Calculated properties

ωB97M-V/C-PCM//B3LYP-D4 gives Si nitride Si-N bond cleavage by HF2⁻ (Si(OH)3-NH2 cluster, aqueous phase) (microsolvated by 6 extra waters, 1 mol/L etchant, associative route) (remark: this method missed its lab check) a Gibbs energy of the reactant complex relative to the separated reactants (25 °C) of 4.1 kJ/mol, a Gibbs energy of the first transition state relative to the separated reactants (Si-F forms, 25 °C) of 28.4 kJ/mol, a Gibbs energy of the intermediate relative to the separated reactants (adduct, 25 °C) of -25.8 kJ/mol, a Gibbs energy of the second transition state relative to the separated reactants (Si-N breaks, 25 °C) of -19.9 kJ/mol and a Gibbs energy of the product complex relative to the separated reactants (25 °C) of -41.7 kJ/mol.
r2SCAN molecular dynamics gives one impact of a neutral 25 eV Ar atom on (2×1)-O phase on Mo(110), with half a monolayer of O in threefold hollow sites (0° incidence, aimed 0.1 Å from the midpoint of the widest opening between the uppermost atoms, line of flight 1.57 Å from a Mo atom lying 0.1 Å beneath the top and 1.60 Å from another Mo atom lying 0.1 Å beneath the top, T_slab = 0 K, depths below the topmost host atom (negative above)) (remark: one trajectory, not a mean) a kinetic energy of the projectile (at 35.7 fs) of 5.15 eV, a kinetic energy of the projectile (at 68 fs) of 0.41 eV, a kinetic energy of the projectile (at 119 fs) of 2.16 eV, a kinetic energy of the projectile (at 137 fs) of 2.48 eV, a kinetic energy of the projectile (at 155 fs) of 2.64 eV and a kinetic energy of the projectile (at 191 fs) of 2.66 eV.
r2SCAN predicts that interstitial O atom in the vicinity of the a-ZrO2/a-Al2O3 interface (charge-dependent bonding (+2: 2 Al + 1 O, -2: 3 Al), 2.6 Å within a-Al2O3 from interface 2) (remark: one site in one model; the defect moves or rebonds away from this site; not converged with the cell's size; its depth differs with its charge; the same calculation in HSE06 missed its lab check) has a transition level above valence band of amorphous ZrO2 (0/-2) of 1.14 eV.
HSE06-D3(BJ)//r2SCAN+rVV10 gives the ligand transfer F* + SiCl4 → Cl* + SiFCl3, which hands Cl to a top In atom (originally bonded to 6 F; already with 1 Cl in place of as many F) on InF3(01-12) (1.17 nm² cell) (remark: not checked against measurements; other bonds change too) a reaction energy (from the separated reactants to the adsorbed products, before desorption) of -0.87 eV.
r2SCAN molecular dynamics gives the recoil ejection of InF from the surface of initially bare amorphous InGaZnO4, then modified (O replaced by 2 F: 0.9 per nm²) (kick along the outward normal to the group InF as a whole with ligands that it shared with its neighbours, which has 3 In-O and 1 F-Ga bonds to the surface and whose In lies 1.10 Å below the highest atom, 1.16 nm² cell at 0 K, one trajectory after a recoil of 13.1 eV) (remark: a learned potential made the glass) a kinetic energy of the InF along the normal (at 132.43 fs) of 1.22 eV and a kinetic energy of the InF along the normal (at 174.42 fs) of 0.74 eV.
HSE06-D3(BJ)//r2SCAN+rVV10 gives the etch step (*Si)2(*SiF)SiF → the surface without it + SiF2(g) (SiF2 leaving, with its neighbour's F; biaxially strained by -2%) on Si(100)-(2×1):F with one F per dimer atom (periodic slab with a lateral area of 1.14 nm²) (remark: its k-points omit Γ, so the gap may be too wide; the saddle covers only part of the step) a computed gap of the thin slab with its surface states (at the transition state) of 1.73 eV.
r2SCAN on HSE06 geometries predicts that rhodium on the zirconium site in monoclinic ZrO2 (#14) (charge +2, spin 3/2, about C1 symmetry, nucleus: O with 1 Rh at 1.91 Å and 2 Zr at 2.11 to 2.19 Å, 1.91 Å from the atom with the most spin, mean of 2 alike) (remark: a lower, rearranged state exists; in a test radical the isotropic part was over 25% off the all-electron value) has an isotropic ¹⁷O hyperfine coupling a of -5.73 MHz and an axial ¹⁷O hyperfine coupling b (A∥ = a + 2b) of -6.73 MHz.
HSE06 gives beryllium on the aluminum site in wurtzite AlN (charge 0, spin 1/2, about C3v symmetry, nucleus: N with 1 Be at 1.72 Å and 3 Al at 1.89 to 1.91 Å, 3.23 Å from the atom with the most spin, mean of 3 alike) an isotropic ¹⁴N hyperfine coupling a of 2.21 MHz, an axial ¹⁴N hyperfine coupling b (A∥ = a + 2b) of 1.45 MHz, a quadrupole coupling eQVzz/h of ¹⁴N of -0.39 MHz, a field-gradient asymmetry η of 0.88, a net spin on the atom (in its Voronoi cell) of 0.025 electrons and a net s spin on the atom (in its PAW sphere) of 0.001 electrons.
r2SCAN on HSE06 geometries gives substitutional silver in cubic diamond (C) (defect charge 0, electron spin 3/2, local symmetry close to T_d) a net spin on all the Ag atoms of 0.51 electrons and a net spin on all the C atoms of 2.49 electrons.
B3LYP-D4/C-PCM with 12 explicit outer waters gives the aqueous [La(SO4)(H2O)8]⁺ ion (capped square antiprismatic, singlet, ligand bound by 1 sulfuryl O; ligand, in any protonation state: sulfate) a mean bond length from La to the ligand's sulfuryl O of 2.513 Å, a mean bond length from La to water of 2.693 Å, a number of hydrogen bonds donated to the outer waters of 13 and a number of hydrogen bonds accepted from the outer waters of 9.
PW6B95-D3(BJ)//ωB97X-D3(BJ) gives the gas-phase oxidative addition IrCl3 + CH4 → IrH(CH3)Cl3 (remark: the same calculation in ωB97M-V missed its lab check on transition metals' reaction enthalpies; a species has a lower, rearranged form; strong spin-orbit coupling is left out) a reaction enthalpy at 298 K of 16.2 kJ/mol.
HSE06 ΔSCF predicts that an O atom (bonded to 1 C at 1.56 Å and 2 Si at 1.71 to 1.76 Å; 1.8 Å from the defect's centre; 0.8 Å into the amorphous SiO2 from the interface) at a Si dangling bond (backed by three C) (charge +1; 0.6 Å into the 4H-SiC from the interface) in a stack of SiO2-covered 4H-SiC(1-100) (remark: atoms' shifts narrowly missed their lab check; one small model of the interface) has a core-level O 1s binding-energy shift (relative to the same atom without the defect) of 2.50 eV.
HSE06 predicts that a pair made of lanthanum on the hafnium site and tantalum on the hafnium site in ordered Hf0.5Zr0.5O2 (#7) (polar orthorhombic phase, Hf and Zr in alternate (001) planes, charge +1, spin 1/2, about C1 symmetry, nucleus: Hf with 7 O at 2.03 to 2.26 Å, 2.1 Å from the atom with the most spin) (remark: a lower, rearranged state exists) has a net spin on the atom (in its Voronoi cell) of -0.013 electrons, a net s spin on the atom (in its PAW sphere) of -0.001 electrons and a net d spin on the atom (in its PAW sphere) of -0.012 electrons.
r2SCAN predicts that scandium diffusion via vacancies in TiSi (#62) (Ti-site substitution plus Ti vacancy, b < c < a cell convention, element-rich limits at the elemental phases or spontaneous vacancy onset, ignoring other compounds) (remark: this method missed its lab check; diffusion in real samples may be far faster) has an activation energy of diffusion with equilibrium vacancies (Ti-rich) of 6.60 eV and an activation energy of diffusion with equilibrium vacancies (Si-rich) of 4.99 eV.
r2SCAN predicts that an O atom (bonded to 4 Zn; 3.76 Å from the defect) at interstitial H (charge -1; as H on metal; nearest metals Zn at 1.7 Å, Ga at 1.7 Å, Zn at 2.7 Å, Zn at 3.0 Å and Zn at 3.1 Å) in amorphous Ga-Zn-O with Ga:Zn = 1:2 (remark: not checked against measurements; a learned potential made the glass; usually not the lowest form at this charge; without the cell's charged background, about 0.2 eV higher per unit of positive charge; with the core hole its sign may differ) has an initial-state O 1s binding-energy shift (relative to its element's mean in the defect-free film) of 0.60 eV and an initial-state O 1s binding-energy shift (relative to the same atom without the defect) of 0.25 eV.
optB86b-vdW on r2SCAN geometries gives Fe migration by the vacancy mechanism in TiC (Fm-3m) (on C's site, paired with a vacancy of C) a magnetic moment of Fe (at the transition state) of 0 μB.
RPBE//rev-vdW-DF2 gives the reaction CH3OH* → CH3O* + H* on Ru(0001) precovered with 5.9 O per nm² (1.02 nm² cell) an activation barrier from the adsorbed reactant of 1.14 eV, a reverse activation barrier from the separately adsorbed products of 0.76 eV and an energy of the transition state less that on the clean surface, both relative to the gas of 0.11 eV.
PBEsol on r2SCAN+rVV10 geometries predicts that a shorted capacitor of wurtzite Al0.67Sc0.33N (0001) on Pt(111) and under W-ended WN(0001) (8 cation planes thick, ordered alloy with zigzag chains of the rarer cation, fcc Pt and NiAs-type WN strained to fit the film, abrupt single-domain model, polarized toward the top interface) (remark: not checked against measurements) has an out-of-plane electric field in the film (negative if it opposes the polarization) of -1.7 MV/cm.
r2SCAN+rVV10//rev-vdW-DF2 gives the reaction AlH(N(CH3)2)* → AlH* + N(CH3)2* on Al/Cu-terminated θ-CuAl2(101) (remark: the same calculation in rev-vdW-DF2 missed its lab check) an activation barrier from the adsorbed reactant of 0.90 eV.
PBE0-D3(BJ)//ωB97X-D3(BJ) predicts that the gas-phase abstraction VOCl3 + CH3 → VOCl2 + CH3Cl (remark: the same calculation in ωB97M-V missed its lab check on transition metals' reaction enthalpies) has a reaction enthalpy at 298 K of -42.5 kJ/mol.
r2SCAN+rVV10 predicts that the band of the antisymmetric C-H stretch of CH3 bonded to N (the lower in wavenumber of 2 such; 2 modes per cell) at the reacting site after the step N-Hf(NH2)(NMe2)2* + NH3 → N-Hf(NH2)2(NMe2)* + HNMe2 (earlier: Hf(NMe2)4 binds at N-H and loses NMe2 as HNMe2, then NH3 replaces the grafted group's NMe2 with NH2, releasing HNMe2) on NH2/NH-terminated β-Si3N4(0001) (6.0 NH2 nm⁻², 6.0 NH nm⁻²) (lateral cell size 1.5 nm²) (remark: such values missed their lab check in r2SCAN+rVV10; the product may have lower forms) has a harmonic wavenumber of the band's lowest mode of 2938 cm-1, a harmonic wavenumber of the band's highest mode of 2953 cm-1, a harmonic wavenumber (as seen by a field normal to the surface) of 2939 cm-1 and a harmonic wavenumber (as seen by a field parallel to the surface) of 2950 cm-1.
r2SCAN ΔSCF predicts that a pair made of fluorine on the oxygen site and a germanium vacancy in alpha-quartz GeO2 (charge -1, atom: O with 1 O at 1.48 Å and 1 Ge at 1.82 Å, part of the defect) (remark: such values missed their lab check; less sure, as charge may have moved towards the hole) has a core-level O 1s binding-energy shift (relative to the perfect crystal) of 0.66 eV and a final-state (screening) part of the O 1s shift (relative to the perfect crystal) of -0.15 eV.
r2SCAN+rVV10 predicts that the band of the O-H stretch of hydrogen-bonded OH bonded to Si (the lower in wavenumber of 2 such; one mode per cell) at the reacting site after the step Si-O-H* + HfCl4 → Si-O-HfCl3* + HCl (earlier: SiCl4 binds at O-H and loses Cl as HCl, then H2O replaces the grafted group's Cl with OH, releasing HCl (three times)) on α-cristobalite SiO2(101) with 4.9 single silanols per nm² (1.6 nm² cell) (remark: not checked against measurements; the product may have lower forms) has an infrared intensity (per cell, field normal to the surface) of 28 km/mol.
PBEsol gives Y/W co-substituted HfO2 (monoclinic, P21/c) with cation fractions of 6.25% and 3.12%, respectively (fully relaxed, single Hf29Y2WO64 SQS) (remark: not checked against measurements) a mean optical permittivity of 5.01.
CCSD(T)//ωB97X-D3(BJ) gives the gas-phase dissociative ionization e⁻ + PhNMe2 → C8H10N⁺ (SMILES [CH2]N(C)c1ccccc1) + H + 2 e⁻ (parent molecule: N,N-dimethylaniline) a thermochemical threshold energy at 0 K of 9.37 eV.
r2SCAN+rVV10//rev-vdW-DF2 predicts that the reaction Ni(iPr-dad)2(g) + 25 O3(g) → Ni(s) + 12 CO2(g) + 4 HCN(g) + 13 H2(g) + 25 O2(g) + H2O(g) (iPr-dad: 1,4-diisopropyl-1,4-diazabutadiene) (remark: this method missed its lab check, putting depositions too far uphill) has an electronic reaction energy of -82.86 eV, a reaction free energy with each gas at 1 bar (200 °C) of -104.60 eV, a reaction free energy with each gas at 1 bar (300 °C) of -108.63 eV and a reaction free energy with each gas at 1 bar (400 °C) of -112.62 eV.
r2SCAN on HSE06 geometries gives tungsten on the gallium site in beta-Ga2O3 (#12) (charge +1, spin 1, on the Ga site with 6 O at a mean 2.00 Å, about C1 symmetry, nucleus: W with 6 O at 1.95 to 2.11 Å, part of the defect and with the most spin) a net spin on the atom (in its Voronoi cell) of 1.493 electrons.
HSE06 on r2SCAN geometries predicts that an O atom (bonded to 1 In and 2 Zn; to 2 In and 2 Zn without the defect; 3.56 Å from the defect) at an O vacancy holding one H (charge -1; as H on metal; the missing O was bonded to 2 In and 2 Zn; nearest metals Zn at 1.7 Å, Zn at 2.0 Å, In at 2.1 Å, In at 2.1 Å and In at 3.1 Å) in amorphous 1:1:2 indium-gallium-zinc oxide (remark: such values missed their lab check; a learned potential made the glass; it may ionize in a larger cell; metals trap two of the electrons, and in HSE06 such forms are almost never as stable as charge +1) has a quadrupole coupling C_Q of ¹⁷O of -4.17 MHz.
r2SCAN gives Hf0.5Zr0.5O2:(Ba,Ta) in the polar Pca2₁ phase, on 3.12% and 6.25% of cation sites respectively (zero pressure, single Zr15Hf14Ta2BaO64 SQS realization, uniform (no nucleation or domain walls) switching via Pbcm with through-plane O displacement past the cations) (remark: not checked against measurements) a switching barrier of 140.9 meV per formula unit, an energy of the reversed state relative to the start, with the dopants left in place of -1.7 meV per formula unit and a spontaneous polarization (half the charge switched along c) of 68.2 μC/cm².
PBEsol ΔSCF on r2SCAN geometries gives a Ti atom (bonded to 3 N at 2.03 to 2.08 Å, 1 O at 2.37 Å and 1 Si at 2.54 Å; bonded to the added Si; in the electrode's outer plane that the polarization points towards) at Si on Hf's site (2.0 Å into the orthorhombic Hf0.5Zr0.5O2 from the electrode's outer plane that the polarization points towards) in a stack of TiN(111)/o-Hf0.5Zr0.5O2/TiN(111) capacitor with 5.6 excess O atoms/nm² (remark: atoms' shifts narrowly missed their lab check; one small model of the interface; the oxide has a head-to-head domain wall; includes a wider rearrangement of the stack; atoms move off their sites) a core-level Ti 2p binding-energy shift (relative to the same atom without the defect) of -0.52 eV, an initial-state part of the Ti 2p shift (relative to the same atom without the defect) of -0.69 eV and a final-state (screening) part of the Ti 2p shift (relative to the same atom without the defect) of 0.17 eV.
rev-vdW-DF2 predicts that an ordered monolayer of the alkyne C14H26 (R-C≡CH → RCC* + ½ H2, R = dodecyl) on bare Au(111) surface (3.92 × 10¹⁴ molecules/cm², 2 per cell) (remark: this kind of calculation missed its lab check; such tilts were far too large; without the herringbone reconstruction) has a mean tilt of the tails from the surface normal of 49 degrees.
HSE06 on r2SCAN geometries predicts that an In atom (bonded to 5 O; 3.23 Å from the defect) at two interstitial H from a split H2 (charge 0; as one H on metal and a hydroxyl; the metals nearest to either H are In at 1.8 Å, Zn at 2.3 Å, In at 2.6 Å, In at 2.8 Å and In at 3.2 Å) in amorphous In-Zn oxide (In:Zn = 5:1) (remark: such values missed their lab check, which had only other elements; a learned potential made the glass) has a quadrupole coupling C_Q of ¹¹⁵In of 224 MHz.